First-principles data

LAK on r2SCAN geometries gives an O atom (bonded to 2 Ga and 1 Zn; 2.88 Å from the defect) at an O vacancy holding two H (charge 0; as two H on metals; the missing O was bonded to 3 Ga; nearest metals Ga at 1.8 Å, Ga at 2.1 Å, Ga at 2.2 Å, Ga at 3.1 Å and Zn at 3.4 Å) in a-Ga-Zn-O (cation ratio Ga:Zn = 5:1) (remark: such values missed their lab check; a learned potential made the glass) a C_Q(¹⁷O) of 4.93 MHz.

HSE06 on r2SCAN geometries predicts that an O atom (bonded to 2 In and 1 Zn; 2.86 Å from the defect) at interstitial H (charge -1; as H on metal; nearest metals In at 1.9 Å, In at 2.0 Å, In at 3.0 Å, Zn at 3.5 Å and Zn at 3.6 Å) in amorphous 2:1:3 indium-gallium-zinc oxide (remark: such values missed their lab check; a learned potential made the glass; usually not the lowest form at this charge; includes a lasting rearrangement of the glass) has a C_Q(¹⁷O) of 4.60 MHz.

r²SCAN predicts that an O atom (bonded to 1 Ga and 2 Zn; 3.77 Å from the defect) at interstitial H (charge -1; as H on metal; nearest metals Zn at 1.6 Å, Zn at 2.0 Å, Zn at 3.2 Å, Ga at 3.2 Å and Zn at 3.5 Å) in amorphous Ga-Zn oxide (Ga:Zn = 1:1) (remark: such values missed their lab check; a learned potential made the glass; usually not the lowest form at this charge) has a C_Q(¹⁷O) of 4.26 MHz and an EFG asymmetry parameter η of 0.65.

LAK on r2SCAN geometries gives an O atom (bonded to 2 In and 2 Ga; 3.92 Å from the defect) at an O vacancy holding one H (charge +1; as H on metal; the missing O was bonded to 2 In and 2 Ga; nearest metals Ga at 1.8 Å, Ga at 2.1 Å, In at 2.5 Å, In at 2.6 Å and In at 3.6 Å) in amorphous In-Ga-Zn oxide (In:Ga:Zn = 3:2:1) (remark: such values missed their lab check; a learned potential made the glass) a C_Q(¹⁷O) of -2.88 MHz.